First-principles data

According to DFT (r2SCAN), Cu2InAlO4 (space group P-3m1) has an electron effective mass of 0.55 electron masses.
At the PBE+D3(BJ) level, a sheet of ReMo<sub>2</sub>WS<sub>8</sub> (space group Pm, No. 6) (thickness 1 layer) shows a work function of 4.27 eV.
According to DFT (PBEsol), PbAs<sub>2</sub>O<sub>6</sub> (space group P-31m, No. 162) has a formation energy of -1.38 eV per atom.
At the r²SCAN+rVV10 level, Mo<sub>3</sub>WSe<sub>8</sub> (space group Pmm2, No. 25) shows a lattice constant a of 3.308 Å, a lattice constant b of 13.12 Å and a lattice constant c of 5.731 Å.
According to DFT-LDA, a (100) slab of CoSc<sub>3</sub>C<sub>4</sub> (space group Immm, No. 71) (film thickness 5.1 Å) has a mean distance to the nearest neighbour of 1.804 Å, a distance between the film's outermost nuclei of 3.331 Å and a shortest distance between two atoms of 1.343 Å.
At the DFT (PBEsol) level, a (001) slab of Mo<sub>2</sub>HfSi<sub>6</sub> (space group C222, No. 21) (film thickness 13.0 Å) shows a surface energy of 2.26 J/m².
At the DFT (PBEsol) level, a (100) slab of WAs<sub>2</sub> (space group C2/m, No. 12) (film thickness 4.0 Å) shows a work function of 4.57 eV.
At the DFT (PBEsol) level, B substituting for Ge (site 5 of 6) in Ge3Si3C2 (space group Pmm2) (8.33% B) (remark: doubtful: the average over energy may be far from the value at the Fermi level itself, and can even change the other way) shows a density of states within about 0.4 eV of the Fermi level of 0.138 states/eV per atom.
At the DFT (PBEsol) level, Ga<sub>Si</sub> in gamma-Ni<sub>2</sub>SiO<sub>4</sub> (on 1 of 4 sublattice sites) shows a substitution energy of 2.84 eV.
At the MACE-MPA-0 (machine-learned potential) level, Si<sub>4</sub>C<sub>2</sub>SnGe (space group I-4, No. 82) shows a bulk modulus of 103 GPa.
At the DFT (PBE) level, NbTaC<sub>2</sub> (space group P4/mmm, No. 123) shows a volume of 11.3 Å³ per atom.
Experimentally, bulk AlP (zincblende, F-43m) has a smallest direct gap of 3.63 eV (at zone centre, extrapolated to 0 K). At the DFT (r2SCAN) level, a (10-10) slab of wurtzite AlP (space group P6<sub>3</sub>mc, No. 186) (film thickness 6.7 Å) shows a calculated smallest direct gap of 2.538 eV.